Calculated properties

| Crystal | Space group | Case | Theory | Remark | Substitutional energy [eV] |
|---|---|---|---|---|---|
| TaNbO5 | P2/m | P substituting for O (site 2 of 6), 1 in 20 | PBEsol | - | 5.35 |
| SrMn2As2 | P-3m1 | P substituting for As, 1 in 12 | PBEsol | not the ground state | -0.53 |